Q: What does PBE+D3(BJ) give for Sb2STe2 (No. 12)?
A: The lattice constant a is 19.95 Å, the b lattice parameter is 4.144 Å, the c-axis lattice parameter is 7.120 Å, the D_calc is 6.017 g/cm^3, the mean nearest-neighbour distance is 2.822 Å and the angle β between the conventional lattice vectors a and c is 95.45 deg.

Q: What does GGA-PBE give for double perovskite Cs2AgAsCl6 (uniaxial [001] strain of +1.2%)?
A: The E(ε) − E(0) is 0.219 meV atom⁻¹ and the stress along the uniaxial loading direction (positive for tension) is 0.227 GPa.

Q: What does PET-OMat-S (machine-learned potential) give for GeSi2O6 (C2)?
A: The cell volume per atom is 13.6 A^3/atom.

Q: What does SevenNet-0 (machine-learned potential) give for rhombohedral Sb (+2% (0001) biaxial strain)?
A: The E(ε) − E(0) is 4.445 meV atom⁻¹ and the ⟨σ∥⟩ (tension positive) is 1.056 GPa.

Q: What does GGA-PBEsol give for LaPd2 (No. 191) (+1% (0001) biaxial strain)?
A: The lattice strain Δd/d0 of the (0001) planes is -1.589 %.

Q: What does LDA give for CoPtNi (No. 44) (+1% (001) biaxial strain)?
A: The density of states N(E) averaged over approximately EF ± 0.2 eV is 1.047 states/eV per atom, the average vF is 3.003 10⁵ m/s, the spin polarization near the Fermi level is -63.05 % and the maximum atom-resolved spin moment is 1.807 μ_B.

Q: What does PW91 give for a two-dimensional crystal of TiSSe?
A: The theoretical VBM–CBM gap is 0.00 eV.

Q: What does PET-OMat-S (machine-learned potential) give for orthorhombic Li2NiO2?
A: The lowest optical phonon frequency at Γ (imaginary shown as negative) is 242.4 cm^-1.